Computed values

## AcH₂Br [P3̄m1]
HSE06 hybrid DFT results
calculated single-layer band gap: 3.76 eV

## YPSe₃S [P1̄]
HSE06 hybrid DFT results
calculated single-layer band gap: 2.40 eV

## Ti₂Te₃S [Pm]
r2SCAN+rVV10 results
calculated single-layer band gap: 0.00 eV

## GaBiO₃ [R3̄]
HSE06 hybrid DFT results
calculated single-layer band gap: 4.49 eV

## NpTlBr₄ [C2/c]
r2SCAN+rVV10 results
calculated single-layer band gap: 1.74 eV
calculated lowest spin-allowed direct gap of the isolated layer: 1.82 eV
calculated single-layer band gap including spin-orbit interaction: 1.58 eV

## OsTlO₃ [R3̄]
HSE06 hybrid DFT results
calculated single-layer band gap: 2.51 eV

## NaC₆O₂Br₄ [P2₁/c]
HSE06 hybrid DFT results
calculated single-layer band gap: 1.35 eV

## PtB₂S₄O₁₆ [P1̄]
HSE06 hybrid DFT results
calculated single-layer band gap: 4.73 eV